{"formula": "gaseous Ge(NMe2)⁻", "case": "triplet, anion of: (dimethylamido)germanium", "xc": "PBE0-D3(BJ)//ωB97X-D3(BJ)", "remark": "the singlet is spin-contaminated, so the true gap may differ much; a ground state's spin is unsure", "electronic energy of the singlet relative to the triplet [eV]": 0.16}
{"formula": "gaseous Ni(dmap)⁻", "case": "triplet, anion of: (1-dimethylamino-2-propoxo)nickel", "xc": "r2SCAN-D4//ωB97X-D3(BJ)", "remark": "the singlet is spin-contaminated, so the true gap is probably about twice this; a ground state's spin is unsure", "electronic energy of the singlet relative to the triplet [eV]": 0.31}
{"formula": "gaseous Ni(dmap)⁺", "case": "triplet, cation of: (1-dimethylamino-2-propoxo)nickel", "xc": "r2SCAN-D4//ωB97X-D3(BJ)", "remark": "the singlet is spin-contaminated, so the true gap may differ much", "electronic energy of the singlet relative to the triplet [eV]": 0.28}
{"formula": "gaseous MoS2", "case": "name: molybdenum disulfide", "xc": "ωB97M-V//ωB97X-D3(BJ)", "remark": "the singlet is spin-contaminated, so the true gap is probably about twice this", "electronic energy of the singlet relative to the triplet [eV]": 0.28}
{"formula": "gaseous MoCpCl2⁺", "case": "triplet, cation of: dichloro(cyclopentadienyl)molybdenum", "xc": "B2GP-PLYP-D3(BJ)//ωB97X-D3(BJ)", "remark": "the singlet is spin-contaminated, so the true gap is probably about twice this", "electronic energy of the singlet relative to the triplet [eV]": 0.22}
{"formula": "gaseous Zr(OMe)⁺", "case": "triplet, cation of: methoxozirconium", "xc": "r2SCAN-D4//ωB97X-D3(BJ)", "remark": "the singlet is spin-contaminated, so the true gap is probably about twice this", "electronic energy of the singlet relative to the triplet [eV]": 0.21}
{"formula": "gaseous Mo(O)Me⁺", "case": "triplet, cation of: methyloxomolybdenum", "xc": "PBE0-D3(BJ)//ωB97X-D3(BJ)", "remark": "the singlet is spin-contaminated, so the true gap is probably about twice this", "electronic energy of the singlet relative to the triplet [eV]": 0.31}
{"formula": "gaseous Rh(hfac)", "case": "name: (hexafluoroacetylacetonato)rhodium", "xc": "B2GP-PLYP-D3(BJ)//ωB97X-D3(BJ)", "remark": "the singlet is spin-contaminated, so the true gap may differ much; a ground state's spin is unsure", "electronic energy of the singlet relative to the triplet [eV]": 0.14}
{"formula": "gaseous Mo(iPrCp)H2⁺", "case": "triplet, rearranged, cation of: dihydrido(isopropylcyclopentadienyl)molybdenum", "xc": "ωB97M-V//ωB97X-D3(BJ)", "electronic energy of the singlet relative to the triplet [eV]": 0.27, "electronic energy of the quintet relative to the triplet [eV]": 0.44}
{"formula": "gaseous Sn(OtBu)⁻", "case": "triplet, anion of: (tert-butoxo)tin", "xc": "r2SCAN-D4//ωB97X-D3(BJ)", "remark": "the singlet is spin-contaminated, so the true gap is probably about twice this", "electronic energy of the singlet relative to the triplet [eV]": 0.19}
{"formula": "gaseous Mo(NtBu)2", "case": "name: bis(tert-butylimido)molybdenum", "xc": "B2GP-PLYP-D3(BJ)//ωB97X-D3(BJ)", "remark": "the singlet is spin-contaminated, so the true gap may differ much; a ground state's spin is unsure", "electronic energy of the singlet relative to the triplet [eV]": -0.08}
{"formula": "gaseous ZrBr⁺", "case": "triplet, cation of: zirconium monobromide", "xc": "B2GP-PLYP-D3(BJ)//ωB97X-D3(BJ)", "remark": "the singlet is spin-contaminated, so the true gap is probably about twice this", "electronic energy of the singlet relative to the triplet [eV]": 0.20}